Calculations on an O atom (bonded to 3 Ga at 1.85 to 1.91 Å) in amorphous InGaZnO4 (defect-free, quenched sample 1) with r²SCAN with semicore states (remark: such values missed their lab check; a learned potential made the glass) yield a ¹⁷O quadrupole coupling C_Q (eQV_zz/h) of 5.40 MHz.